MoCl4(ads) → MoCl3(ads) + Cl(ads) on the Mo(110) surface
functional: r2SCAN+rVV10//rev-vdW-DF2
remark: this method puts whole depositions too far uphill
ΔE of reaction with adsorbates at infinite separation: 0.25 eV

reaction C6H6* → CHCHCHCHCHCH* on Co(0001)
functional: RPBE//rev-vdW-DF2
remark: not checked against measurements
ΔE of reaction with adsorbates at infinite separation: 0.70 eV

a-SiO2 slab with 4.1 surface OH per nm², reaction O-H* + Ta(NMe2)5 → O-Ta(NMe2)4* + HNMe2 (Ta(NMe2)5 = pentakis(dimethylamido)tantalum) at a full inhibitor layer of bis(dimethylamino)dimethylsilane (bound by SiMe2(NMe2)2 + H* → SiC4H12N* + C2H7N; 2.1 per nm²), 1.45 nm² cell
functional: ωB97M-V//r2SCAN+rVV10
remark: not checked against measurements; one patch of a glass that a learned potential made; the slab has a lower form
energy change of reaction from isolated reactants to adsorbed products: -0.33 eV
overall reaction energy, separated reactants to separated products: 0.39 eV

surface decomposition of RuH(PF3)2* to Ru(PF3)2* + H* on the Al termination of RuAl(100)
functional: RPBE//rev-vdW-DF2
remark: this method puts whole depositions too far uphill
ΔE of reaction with adsorbates at infinite separation: 0.27 eV

the reaction CH2CHCC* → CHCHCC* + H* on Al/Ir-terminated IrAl(110)
functional: r2SCAN+rVV10//rev-vdW-DF2
remark: not checked against measurements
ΔE of reaction with adsorbates at infinite separation: -0.40 eV

CH3CH(ads) → CH3C(ads) + H(ads) on the Ir(111) surface
functional: optB88-vdW//rev-vdW-DF2
remark: not checked against measurements
ΔE of reaction with adsorbates at infinite separation: -0.91 eV

surface reaction Al(CH3CH(CH2)CH3)F2(ads) → Al(CH3CH(CH2)CH3)F(ads) + F(ads) on NiAl(110) with Al/Ni termination
functional: r2SCAN+rVV10//rev-vdW-DF2
remark: this method puts whole depositions too far uphill
ΔE of reaction with adsorbates at infinite separation: 0.84 eV

bare W(110), reaction [C4H7O]* + Mo(PhEt)2 → [C4H7O]Mo(PhEt)* + PhEt (Mo(PhEt)2 = bis(ethylbenzene)molybdenum) at a full inhibitor layer of butanal (bound by butanal → C4H7O* + ½ H2; 4.0 per nm²), 1.48 nm² cell
functional: optB88-vdW//r2SCAN+rVV10
remark: not checked against measurements
energy change of reaction from isolated reactants to adsorbed products: 0.37 eV

SiFN(CH3)2* → N(CH3)2* + SiF* on Si-terminated NbSi2(10-12)
functional: optB88-vdW//rev-vdW-DF2
remark: not checked against measurements
ΔE of reaction with adsorbates at infinite separation: -0.34 eV

SiH3I* -> SiH3* + I* on RhSi(011) with the MnP structure, Si-terminated, in the b < a < c setting
functional: optB88-vdW//rev-vdW-DF2
remark: not checked against measurements; a pose with a barely broken bond is lower
ΔE of reaction with adsorbates at infinite separation: -1.11 eV

a-Si3N4 slab terminated by NH2 (4.3 nm⁻²) and NH (4.3 nm⁻²), reaction Ru(chd)(CO)3 → RuC9H8O3(NH2)* (in which the surface's Si-N bond parts, with what it took from the surface in brackets; Ru(chd)(CO)3 = tricarbonyl(1,3-cyclohexadiene)ruthenium), 1.16 nm² cell
functional: r2SCAN+rVV10
remark: not checked against measurements; its edge-sharing tetrahedra may be unusually reactive; one patch of a glass that a learned potential made; the slab has a lower form
energy change of reaction from isolated reactants to adsorbed products: -0.62 eV

reaction Ti(C6H6)2* → Ti(cyclo[CCHCHCHCHCH])(C6H6)* + H* on Si-terminated TiSi(210) (axes b < c < a)
functional: r2SCAN+rVV10//rev-vdW-DF2
remark: this method puts whole depositions too far uphill
ΔE of reaction with adsorbates at infinite separation: -0.58 eV

the reaction cyclo[C(C(C)(CH3))CHCHC(CO)CHCH]* → cyclo[C(C(C)(CH2))CHCHC(CO)CHCH]* + H* on Ru(10-11)
functional: optB88-vdW//rev-vdW-DF2
remark: not checked against measurements
ΔE of reaction with adsorbates at infinite separation: -0.16 eV

surface step AlH3(N(CH3)3)* → AlH2(N(CH3)3)* + H* on the Al-terminated Al3Ta(110) surface
functional: RPBE//rev-vdW-DF2
remark: this method puts whole depositions too far uphill
ΔE of reaction with adsorbates at infinite separation: 0.30 eV

surface decomposition of SiHCl* to SiCl* + H* on the Si termination of CoSi2(111)
functional: optB88-vdW//rev-vdW-DF2
remark: not checked against measurements
ΔE of reaction with adsorbates at infinite separation: 0.04 eV

phosphosilicate glass with one P to eight Si (modelled as Si32P4O74), reaction P=O + H2O → P(OH)-OH of one molecule with one P=O bond, at one 1.46 Å bond picked as typical, with the attacked P bonded to 4 O, and the double bond's O to 1 P
functional: r2SCAN+rVV10
remark: this method missed its lab check on reaction energies; the glass is a bond-switching model
ΔE_rxn (vs. free molecule + empty glass, negative = favourable): 0.30 eV

bare C54-TiSi2(001), reaction Hf(OiPr)4 → Hf(OiPr)3* + OiPr* (with further changes of bonds; Hf(OiPr)4 = tetraisopropoxohafnium), 1.57 nm² cell
functional: optB88-vdW//r2SCAN+rVV10
remark: not checked against measurements; other bonds change too; the slab has a lower form
energy change of reaction from isolated reactants to adsorbed products: -3.86 eV

CH3N(CH3)CH2CN(CH)CH3(ads) → CH3N(CH2)CH2CN(CH)CH3(ads) + H(ads) on CoAl(110) with mixed Al/Co termination
functional: optB88-vdW//rev-vdW-DF2
remark: not checked against measurements
ΔE of reaction with adsorbates at infinite separation: -0.30 eV

Si(100)-(2×1):OH,H with one OH and one H per dimer and the OH groups aligned along one side of the row, reaction O-H* + O-Hf(NEtMe)3* → (O)2Hf(NEtMe)2* + HNEtMe (later ligand exchange; following O-H* + Hf(NEtMe)4 → O-Hf(NEtMe)3* + HNEtMe; the grafted Hf is bonded to one O of the surface), 1.18 nm² cell
functional: rev-vdW-DF2//r2SCAN+rVV10
remark: not checked against measurements
energy change of reaction to the separated products at the most favorable site identified: -0.15 eV

elementary step Ni(CH3CH(CH3)NC(CH2)NCH(CH3)CH3)(ads) → Ni(ads) + CH3CH(CH3)NC(CH2)NCH(CH3)CH3(ads) on the mixed Ni/Si-terminated NiSi(111) surface
functional: optB88-vdW//rev-vdW-DF2
remark: this method puts whole depositions too far uphill
ΔE of reaction with adsorbates at infinite separation: 0.03 eV

TiN (100), bare, reaction Ru(tmm)(CO)3 → Ru(tmm)(CO)2* + CO* (Ru(tmm)(CO)3 = tricarbonyl(trimethylenemethane)ruthenium) at a full inhibitor layer of pivalic acid (bound by tBuCOOH → C5H9O2* + ½ H2; 3.9 per nm²), less one molecule per cell,, 1.78 nm² cell
functional: rev-vdW-DF2//r2SCAN+rVV10
remark: not checked against measurements
energy change of reaction from isolated reactants to adsorbed products: 2.16 eV

the reaction TaNF* → TaN* + F* on N-terminated ε-TaN(10-11)
functional: r2SCAN+rVV10//rev-vdW-DF2
remark: this method puts whole depositions too far uphill
ΔE of reaction with adsorbates at infinite separation: 0.33 eV

reaction SiF* + H* → HF* + Si* on Si-terminated tetragonal WSi2(112)
functional: r2SCAN+rVV10//rev-vdW-DF2
remark: not checked against measurements; the surface itself rearranges
ΔE of reaction with adsorbates at infinite separation: 1.72 eV

SiH2I* dissociation to SiH2* + I* on Si-terminated PtSi(011) (cell axes ordered b < a < c)
functional: rev-vdW-DF2
remark: not checked against measurements
ΔE of reaction with adsorbates at infinite separation: -0.34 eV

H2* → 2 H* on CH2CHCH2-precovered Rh(111) (2.0 CH2CHCH2/nm²), 1.01 nm² cell
functional: optB88-vdW//rev-vdW-DF2
remark: not checked against measurements; it may split as it lands
ΔE of reaction with adsorbates at infinite separation: -0.58 eV

a-Al2O3 slab with 7.2 surface OH per nm², reaction [C5H7O2]* + MoCl5 → Cl* + [C5H7O2]MoCl4* at a full inhibitor layer of acetylacetone (enol) (bound by Hacac + OH* → C5H7O2* + H2O; 3.6 per nm²), less one molecule per cell,, 1.11 nm² cell
functional: HSE06-D3(BJ)//r2SCAN+rVV10
remark: not checked against measurements; one patch of a glass that a learned potential made; the slab has a lower form
energy change of reaction from isolated reactants to adsorbed products: -0.04 eV

Cu(111) with 1.1 F per nm² on its terrace, etch step *CuF + *F → CuF2(g) (the Cu is an adatom, and takes F from the terrace), 0.88 nm² cell
functional: r2SCAN+rVV10
remark: not checked against measurements; the open-shell product is less sure
ΔE_rxn (to separated products): 2.84 eV
energy change on desorption of the gaseous product: 3.16 eV

dissociation of Al(CH3CH(CH2)CH3)2(Cp)* into Al(CH3CH(CH2)CH3)(Cp)* and CH3CH(CH2)CH3* on Al/Rh-terminated RhAl(110)
functional: r2SCAN+rVV10//rev-vdW-DF2
remark: this method puts whole depositions too far uphill
ΔE of reaction with adsorbates at infinite separation: -0.33 eV

reaction H2O* + O* → 2 OH* on Al-terminated γ-TiAl(110)
functional: optB88-vdW//rev-vdW-DF2
remark: not checked against measurements
ΔE of reaction with adsorbates at infinite separation: 0.08 eV

otherwise clean 2×1-reconstructed Si(001) with one C atom at the closest like top site that shares no bond with the site, reaction SiH2Cl* → SiH2* + Cl* (decomposition of an adsorbed fragment; the group's Cl moves to a surface Si atom that is three or more bonds from its site, and its Si atom bonds to a surface Si atom that is two bonds from its site) at the two atoms of one dimer (Si-SiH2Cl and Si-Cl), 2.36 nm² cell
functional: HSE06-D3(BJ)//r2SCAN+rVV10
remark: not checked against measurements; a state with two lone dangling bonds may have a lower, spin-polarized form
reaction energy (negative = exothermic): -0.54 eV

amorphous HfO2 with 6.7 OH per nm², reaction Ti(NMe2)4 → Ti(NMe2)3* + NMe2* (Ti(NMe2)4 = tetrakis(dimethylamido)titanium), 1.19 nm² cell
functional: optB88-vdW//r2SCAN+rVV10
remark: not checked against measurements; one patch of a glass that a learned potential made
energy change of reaction from isolated reactants to adsorbed products: -0.74 eV

the reaction SiHCH3* → CH3* + SiH* on Si-terminated TaSi2(10-12)
functional: RPBE//rev-vdW-DF2
remark: not checked against measurements; the surface itself rearranges
ΔE of reaction with adsorbates at infinite separation: 0.17 eV